Computed values

We ran DFT-PBEsol on Ru6Zn5P (space group Immm) and found that its ΔHf is -0.05 eV per atom.

When PtSn2V2S10 (space group P-3m1) is calculated with DFT (LDA), the net magnetization is 0.14 μB per atom.

When tetragonal Ca2TeSe2 (space group I4/mmm) (lattice fixed to that of Ba2TeSe2) is calculated with DFT (LDA), the calculated VBM–CBM gap is 0.24 eV.

We ran DFT-PBEsol on Mn2Hg5Ga (space group Pbam) (remark: not the ground state) and found that its ΔHf is 0.19 eV per atom.

We ran r2SCAN+rVV10 on tetragonal PICl6 (space group P-421m) (remark: doubtful: it includes the strain energy of another functional's geometry) and found that its ΔHf is -0.75 eV per atom.

We ran TM on trigonal Mo2Ta3Nb4 (space group P-3m1) (at 8 gigapascals) and found that its calculated VBM–CBM gap is 0.00 eV.

We ran DFT-PBEsol on orthorhombic Al4Ti2NiRh (space group Imm2) and found that its B0 is 142 GPa.

When trigonal Ag2YbLiSb2 (space group P-3m1) (+3% (0001) biaxial strain) is calculated with DFT-PBEsol (remark: doubtful: the average over energy may be far from the value at the Fermi level itself, and can even change the other way), the DOS near EF (about ±0.2 eV) is 0.973 states/eV per atom.

When orthorhombic GaIn4B2P7 (space group Imm2) (+2% (010) biaxial strain) is calculated with DFT-HSE06, the calculated VBM–CBM gap is 1.08 eV.

We ran MACE-MPA-0 (machine-learned potential) on tetragonal AuRuMn2Sb2 (space group P-4m2) and found that its ΔHf is -0.04 eV per atom.

When Ti2Co8Zn3InGa2 (space group I4/mmm) is calculated with PET-OMat-S (machine-learned potential), the G_Hill is 73.81 GPa, the E_Hill is 192.8 GPa, the single-crystal elastic constant C11 is 232.3 GPa, the single-crystal elastic constant C12 is 127.3 GPa, the single-crystal elastic constant C13 is 136.0 GPa and the single-crystal elastic constant C33 is 225.7 GPa.

When trigonal Al3Ga3N4P2 (space group P3m1) is calculated with PET-OMat-S (machine-learned potential), the single-crystal elastic constant C44 is 66.37 GPa, the ν_VRH is 0.262, the hardness (Vickers, empirical estimate) is 10.77 GPa, the speed of sound (longitudinal, polycrystalline) is 7.354 km/s, the isotropic aggregate VS is 4.178 km/s and the θD from the mean sound velocity is 576.2 K.